Calculated properties

crystal; theory; Vth [V]; decimal logarithm of the gate-oxide leakage current density [A/cm²]; effective work function φ_eff [eV]; work of separation (WoS) [J/m^2]
TiC on 1.8 nm HfO2 and 0.7 nm SiO2, oxygen plane with 3 N, contact plane with 4 Al, second plane with 1 B; PBE; 0.0929; -2.99; 4.30; 5.76
gate stack of TiN, 1.2 nm of HfO₂ and 0.4 nm of interfacial SiO₂ with 2 aluminum atom(s) incorporated in the cap plane and 1 nitrogen atom(s) in the oxygen plane; LDA; 0.00448; 1.70; 4.19; 5.70